We ran DFT-r2SCAN on an O atom (bonded to 1 In and 2 Zn; 3.42 Å from the defect) at interstitial H (charge +1; as a hydroxyl; nearest metals Zn at 2.4 Å, In at 2.5 Å, Zn at 2.6 Å, Ga at 3.3 Å and Ga at 3.7 Å) in amorphous InGaZnO4 of low density (4.75 g/cm³) (remark: not checked against measurements; a learned potential made the glass; without the cell's charged background, about 0.2 eV higher per unit of positive charge; with the core hole its sign may differ) and found that its O 1s binding energy shift in the initial-state approximation, relative to the O mean in the pristine film is -0.15 eV and its initial-state O 1s core-level binding energy shift relative to the same atom in the defect-free structure is 0.24 eV.